DFT results

| Compound | Symmetry | Case | Method | Result |
|---|---|---|---|---|
| CaTi2O4-type magnesium aluminium oxide | - | arsenic on the magnesium site, substitution level 1/6 | HSE06 hybrid DFT | unit-cell edge length a 2.793 Å; length of lattice vector b 9.219 Å; length of lattice vector c 9.507 Å; average distance from the dopant site to its 6 nearest neighbors 2.294 Å; ΔV_atom/V_atom 3.017 % |
| SrRh6Ge3Si | P-6m2 | In substituting for Si, 1 in 6 | r2SCAN meta-GGA | unit-cell edge length a 7.182 Å; length of lattice vector c 3.845 Å; average distance from the dopant site to its 9 nearest neighbors 2.632 Å; ΔV_atom/V_atom 1.185 % |
| Sc2Se2Te | No. 71 | antimony on the tellurium site, substitution level 1/9 | HSE06 hybrid DFT | unit-cell edge length a 3.975 Å; length of lattice vector b 5.365 Å; length of lattice vector c 12.65 Å; average distance from the dopant site to its 4 nearest neighbors 2.940 Å; ΔV_atom/V_atom -0.108 % |
| Sn2Pb2SeTe3 | No. 12 | - | r2SCAN meta-GGA | unit-cell edge length a 14.93 Å; length of lattice vector b 4.504 Å; length of lattice vector c 7.785 Å; conventional-cell β 100.0 deg |
| CdBeGe2As4 | No. 82 | - | r2SCAN meta-GGA | unit-cell edge length a 5.660 Å; length of lattice vector c 11.20 Å |
| Cd3Zn4S3Te4 | R3m | - | r2SCAN meta-GGA | unit-cell edge length a 4.235 Å; length of lattice vector c 73.48 Å |
| AlCuNiZr | No. 216 | - | DFT (PBEsol) | unit-cell edge length a 6.109 Å |
| RuPdSi4 | R-3m | - | r2SCAN meta-GGA | unit-cell edge length a 4.028 Å; length of lattice vector c 19.67 Å |